When trigonal ZnHgS<sub>2</sub> [P3m1, trigonal] (shear strain of +2.25% between the [1-100] and [11-20] directions) is calculated with HSE06@PBE, the calculated bandgap energy is 1.2 eV.

We ran MACE-MPA-0 (machine-learned potential) on trigonal AlGaY<sub>6</sub>N<sub>8</sub> [P3m1, trigonal] (remark: without LO-TO splitting) and found that its top zone-centre optical mode is 570 cm-1.

We ran r2SCAN on Cs [Im-3m] (-0.8% uniaxial strain along [001]) (remark: doubtful) and found that its mean nearest-neighbour distance is 5.418 Å, its minimum distance from Cs to its nearest neighbors is 5.418 Å and its maximum first-shell bond length around cesium is 5.418 Å.

When BaSrBi [I4/mmm] (+2% biaxial strain in the (001) plane) is calculated with PBEsol, the lattice constant a is 5.167 Å, the unit cell dimension c is 18.37 Å, the ρ<sub>calc</sub> is 5.877 g/cm3, the mean nearest-neighbour distance is 3.427 Å, the minimum distance from Bi to its nearest neighbors is 3.329 Å and the maximum first-shell bond length around bismuth is 3.735 Å.

When monoclinic ZnSnSeTe [Pm, monoclinic] is calculated with LDA, the enthalpy of formation is -0.3 eV/atom.

When Ni5Pd3 [I4/mmm] (-1% biaxial strain in the (001) plane) is calculated with PBE, the calculated bandgap energy is 0.0 eV.

We ran MACE-MPA-0+D3(BJ) (machine-learned potential) on α-cristobalite silicon dioxide [P4<sub>1</sub>2<sub>1</sub>2, tetragonal] (shear strain of +0.75% between the [110] and [001] directions) and found that its minimum optical phonon frequency ω<sub>min</sub> at the Γ point (imaginary modes negative) is 59.17 cm-1.

When monoclinic AlGa<sub>3</sub>P<sub>3</sub>As [Cm, monoclinic] is calculated with HSE06@PBE, the calculated lowest direct band-gap energy E<sub>dir</sub> is 2.359 eV.

When monoclinic Ta<sub>2</sub>ZrC<sub>3</sub> [C2/m, monoclinic] is calculated with vdW-DF-cx, the enthalpy of formation is -0.9 eV/atom.

We ran AM05 on monoclinic Pt<sub>2</sub>GeSi [P2<sub>1</sub>/m, monoclinic] (+0.5% equibiaxial strain in (001)) and found that its density of states within about 0.2 eV of the Fermi energy is 0.247 states/eV per atom, its E<sub>strained</sub> − E<sub>unstrained</sub> is 0.604 meV atom⁻¹ and its mean biaxial stress (tension positive) is 1.183 GPa.

When cubic potassium hexachlorotantalate(IV) (K<sub>2</sub>TaCl<sub>6</sub>) [Fm-3m, cubic] (2 GPa) is calculated with RPBE, the density of states within about 0.2 eV of the Fermi energy is 0.716 states/eV per atom.

We ran r2SCAN on cubic SnTiMg<sub>4</sub>O<sub>8</sub> [F-43m, cubic] (shear strain of +4.5% between the [110] and [001] directions) and found that its mean nearest-neighbour distance is 1.944 Å, its minimum distance from Mg to its nearest neighbors is 2.041 Å and its maximum first-shell bond length around magnesium is 2.116 Å.

We ran PBEsol on hexagonal Sn<sub>3</sub>Mg [P6<sub>3</sub>/mmc, hexagonal] (using the ZnSn<sub>3</sub> cell parameters) and found that its calculated bandgap energy is 0.0 eV.

When rhombohedral Ir<sub>3</sub>La [R-3m, rhombohedral] (+0.8% equibiaxial strain in (0001)) is calculated with optB88-vdW (remark: doubtful: the average over energy may be far from the value at the Fermi level itself, and can even change the other way), the density of states within about 0.4 eV of the Fermi energy is 0.860 states/eV per atom.

When rhombohedral Al<sub>2</sub>PAs [R3m, rhombohedral] is calculated with PBE, the minimum optical phonon frequency ω<sub>min</sub> at the Γ point (imaginary modes negative) is 64.17 cm-1, the mean electronic dielectric constant ε<sub>∞</sub> is 8.760, the static refractive index n(0) averaged over directions is 2.960 and the extraordinary minus ordinary refractive index is -0.002.

When tetragonal IrCo [P4/nmm, tetragonal] (P4/nmm configuration, 17% heteroatomic pairs) is calculated with r2SCAN, the magnetic moment per atom is 1.0 μB per atom.

When double perovskite barium yttrium ruthenate is calculated with PBEsol, the magnetic moment per atom is 0.3 μB per atom.

We ran TPSS on WSe3 [Pm-3m] (remark: doubtful: it includes the strain energy of another functional's geometry) and found that its relative total energy (P-421m phase taken as zero) is 203.6 meV atom⁻¹.

When Si3GeN4SeO [P1] (+0.75% biaxial strain in the (100) plane) is calculated with CHGNet 0.3.0+D3(BJ) (machine-learned potential), the cell volume per atom is 13 A^3/atom.

When trigonal YLa<sub>3</sub>O<sub>6</sub> [P3m1, trigonal] (+1% equibiaxial strain in (0001)) is calculated with PBE, the (0001) out-of-plane strain is -1.142 %.

When BaHfCr2O7 [Imma] is calculated with PBEsol, the magnetic moment per atom is 0.4 μB per atom.

When triclinic Sn<sub>2</sub>Si<sub>7</sub>C [P1, triclinic] (+2.4% equibiaxial strain in (001)) is calculated with r2SCAN, the lattice constant a is 3.913 Å, the b-axis lattice constant is 5.576 Å, the unit cell dimension c is 10.15 Å, the ρ<sub>calc</sub> is 3.544 g/cm3, the mean nearest-neighbour distance is 2.257 Å and the minimum distance from Si to its nearest neighbors is 1.922 Å.

We ran r2SCAN on YBa2NbO6 [P4/mmm] (remark: doubtful) and found that its effective mass of electrons is 0.51 m₀.

When rhombohedral Zr<sub>2</sub>BiNaO<sub>6</sub> [R3, rhombohedral] is calculated with r2SCAN, the hole effective mass (harmonic mean over directions) is 3.543 m₀.